crystal & space group & case & theory & remark & result \\
\hline
amorphous MoO$_{3}$ with an OH density of 4.1 nm⁻², as a model of native Mo oxide & - & reaction O-H* + Ru(dmbd)(CO)3 → O-Ru(CO)3(dmbd·H)* (Ru(dmbd)(CO)3 = tricarbonyl(2,3-dimethylbutadiene)ruthenium), 1.46 nm² surface unit cell & r²SCAN+rVV10 & not checked against measurements; a structure isn't fully relaxed; one patch of a glass that a learned potential made & energy of the adsorbed products relative to the separated reactants, with surface annealing -1.22 eV \\
CF$_{4}$ on F- and NH-terminated β-Si$_{3}$N$_{4}$(0001) (6.0 and 6.0 per nm², respectively) & - & adsorbed as the whole molecule, 0.67 per square nanometre & RPBE-D3//r²SCAN+rVV10 & not checked against measurements & energy of adsorption, negative when adsorption is favorable -0.16 eV \\
slab model of the tetragonal ZrO$_{2}$ (101) surface (P42/nmc, free-standing, 8 cation layers) & - & lattice allowed to relax in the film plane, areas evaluated as cut, nothing adsorbed, axes of the 3.6 × 3.6 × 5.2 Å cell & r²SCAN+rVV10 & this method missed its lab check & relative change in interlayer spacing from the bulk value for cation layers 1 and 2 (layer 1 at the surface, mean of the two faces) 0.3 %; relative change in interlayer spacing from the bulk value for cation layers 2 and 3 (layer 1 at the surface, mean of the two faces) 2.4 %; relative change in interlayer spacing from the bulk value for cation layers 3 and 4 (layer 1 at the surface, mean of the two faces) 2.7 %; relative change in interlayer spacing from the bulk value for cation layers 4 and 5 (layer 1 at the surface, mean of the two faces) 2.7 % \\
ordered Ga$_{0.125}$Al$_{0.875}$N & No. 8 & Hf at the Ga position, alloy with ordered site occupancies & DFT (r2SCAN) & - & net atomic charge of Hf from Bader analysis, defect charge state +1 2.34 e \\